PBEsol on r²SCAN geometries gives an extra Pd atom in amorphous Ru37Ta37N26 (relaxed from the largest voids, mean over sites) (remark: not checked against measurements; a learned potential made the glass) an incorporation energy with respect to bulk Pd of 0.62 eV.
optB86b-vdW on r²SCAN geometries predicts that the point defect Mg_Zr in ZrSi2 (zirconium disilicide) in Cmcm (remark: not checked against measurements) has a heat of solution of magnesium (references: bulk Mg and bulk Zr) of 2.76 eV.
DFT (r2SCAN) predicts that the point defect Re_i in NbB2 (niobium diboride) in P6/mmm (remark: not checked against measurements; the ideal crystal is unstable in this method; it pushes an atom of B off its site) has an E_sol(Re) vs. bulk Re of 8.57 eV.
optB86b-vdW on r²SCAN geometries predicts that the point defect Ga_P in MoP (molybdenum phosphide) in P-6m2 (remark: not checked against measurements) has a heat of solution of gallium (references: bulk Ga and bulk P) of 1.51 eV.